| Formula | Space group | Case | Theory | Result | experiment |
|---|---|---|---|---|---|
| rhombohedral calcium scandium oxide (Ca₃Sc₄O₉) | R3, No. 146 | - | rigid-ion Morse (force field) | polycrystalline shear modulus in the Voigt-Reuss-Hill approximation 59.19 GPa; Hill-averaged Young's modulus 156.8 GPa; C11 245.2 GPa; C12 110.2 GPa; C13 84.83 GPa; C33 294.4 GPa | - |
| β-lead dioxide | P4₂/mnm, No. 136 | -1.2% (100) biaxial strain | GGA-PBEsol | c 3.373 angstrom; crystal density 9.378 g/cm3; average nearest-neighbor distance 2.174 angstrom; distance from oxygen to the closest atom in its first coordination shell 2.174 angstrom; longest O bond length in the first coordination shell 2.185 angstrom; ε⊥ (normal to the (100) plane) 1.743 % | unstrained PbO2 (P42/mnm): density = 9640 kg/m³ (298 K); unstrained PbO2 (rutile, P42/mnm): a = 4.95, c = 3.38 Å |
| hexagonal BaPd₃Au₂ intermetallic | P6/mmm, No. 191 | - | PET-OMat-S (machine-learned potential) | polycrystalline shear modulus in the Voigt-Reuss-Hill approximation 38.93 GPa; Hill-averaged Young's modulus 102.4 GPa; C11 127.2 GPa; C12 60.83 GPa; C13 71.74 GPa; C33 185.6 GPa | - |
| orthorhombic Ga₃Ni₃RuFe₂Mn₃ | Imm2, No. 44 | - | HSE06 hybrid DFT | density of states N(E) averaged over approximately EF ± 0.4 eV 0.336 states/eV per atom; spin polarization ratio near the Fermi energy -6.29 %; largest on-site spin moment 4.026 μB | - |
| BaAl | Cmcm | - | HSE06 hybrid DFT | density of states N(E) averaged over approximately EF ± 0.2 eV 0.896 states/eV per atom; average vF 3.535 10⁵ m/s | - |
| Hf2VRh9 | P-3m1 | - | SevenNet-0 (machine-learned potential) | K0 224 GPa | - |
| Au2Ga2S3Se | R3m | - | vdW-DF3-opt2 | density of states N(E) averaged over approximately EF ± 0.2 eV 0.326 states/eV per atom | - |
| SnWO5 | Amm2 | - | HSE06 hybrid DFT | formation enthalpy -1.76 eV atom⁻¹ | - |
| CrB-type vanadium monoboride | - | - | DFT-LDA | formation enthalpy -0.90 eV atom⁻¹ | formation enthalpy = -138.49 kJ/mol (298 K) |
| tetragonal ordered MnAlSi₀.₂₅Ge₀.₇₅ | I4mm, No. 107 | - | PBEsol+DMFT | largest paramagnetic-state d-shell local moment at long times 2.034 μB; largest instantaneous d-shell moment m_inst 2.632 μB | - |
| CaCd3F8 | Pm-3m | - | r2SCAN meta-GGA | transverse wave speed cT in a polycrystalline solid 2.587 km s⁻¹; Debye temperature from elastic wave velocities 365.9 K | - |
| rhombohedral La₄Ba₂SO₇ | R3m, No. 160 | - | r2SCAN meta-GGA | lowest optical phonon frequency at Γ (imaginary shown as negative) 49.92 cm^-1 | - |